formula & case & method & remark & result \\
\hline
layered hexagonal AlN alloyed with Zn and Si (16.7% and 16.7% of the cation sublattice, respectively), flat layers imposed & clamped to the wurtzite phase's (0001) plane at -2% biaxial strain, one quasi-random Al32Zn8Si8N48 cell & r2SCAN+rVV10 & - & effective coordination number of Al 3.3; mean bond length of Al 1.791 Å; effective coordination number of Zn 3.1; mean bond length of Zn 1.884 Å; effective coordination number of Si 3.3; mean bond length of Si 1.684 Å \\
wurtzite AlN alloyed with Li and V at 8.33% and 8.33% of the cation sites, respectively & stress-free, one quasi-random Al40Li4V4N48 cell & r2SCAN+rVV10 & - & effective coordination number of Al 3.9 \\
antipolar orthorhombic (Pbca) ZrO2 with Al on 3.12% of the cation sites and V on 3.12% of the cation sites & stress-free, one quasi-random Zr30AlVO64 cell & r2SCAN+rVV10 & - & effective coordination number of Al 5.6; mean bond length of Al 1.975 Å; effective coordination number of Zr 6.8; mean bond length of Zr 2.146 Å; effective coordination number of V 5.0; mean bond length of V 1.906 Å \\
layered hexagonal Al$_{0.67}$Sc$_{0.33}$N alloyed with Y (16.7% of the cation sublattice), flat layers imposed & clamped to the wurtzite phase's (0001) plane at +2% biaxial strain, one quasi-random Al24Sc16Y8N48 cell & r2SCAN+rVV10 & - & effective coordination number of Al 3.8; mean bond length of Al 1.938 Å; effective coordination number of Sc 4.6; mean bond length of Sc 2.115 Å; effective coordination number of Y 4.7; mean bond length of Y 2.234 Å \\
beryllium and tin co-doped AlN, rocksalt phase, at 8.33% and 8.33% of the cation sites, respectively & stress-free, one quasi-random Al40Be4Sn4N48 cell & r2SCAN+rVV10 & - & effective coordination number of Al 5.9; mean bond length of Al 2.027 Å; effective coordination number of Sn 5.9; mean bond length of Sn 2.117 Å; effective coordination number of Be 3.1; mean bond length of Be 1.773 Å \\
layered hexagonal (held flat) AlN with Mg on 8.33% of the cation sites and Zr on 8.33% of the cation sites & clamped to the wurtzite phase's (0001) plane at -1% biaxial strain, one quasi-random Al40Mg4Zr4N48 cell & r2SCAN+rVV10 & - & effective coordination number of Al 3.4; mean bond length of Al 1.813 Å; effective coordination number of Mg 3.9; mean bond length of Mg 1.965 Å; effective coordination number of Zr 4.0; mean bond length of Zr 2.008 Å \\
layered hexagonal AlN alloyed with Ca and Hf (8.33% and 8.33% of the cation sublattice, respectively), flat layers imposed & clamped to the wurtzite phase's (0001) plane at +1% biaxial strain, one quasi-random Al40Ca4Hf4N48 cell & r2SCAN+rVV10 & - & effective coordination number of Al 3.6; mean bond length of Al 1.862 Å; effective coordination number of Ca 4.7; mean bond length of Ca 2.177 Å; effective coordination number of Hf 4.5; mean bond length of Hf 2.045 Å \\
Hf$_{0.5}$Zr$_{0.5}$O$_2$:Al (Pca2₁, 12.5% cation-site substitution, 3.12% of O sites vacant for charge balance) & clamped to the polar phase's (001) plane at 0% biaxial strain, in its own lowest orientation, one quasi-random Hf14Zr14Al4O62 cell & r2SCAN+rVV10 & the best-oriented polar phase is strongly distorted & effective coordination number of Al 5.1; mean bond length of Al 1.903 Å; effective coordination number of Hf 6.3; mean bond length of Hf 2.112 Å; effective coordination number of Zr 6.4; mean bond length of Zr 2.132 Å \\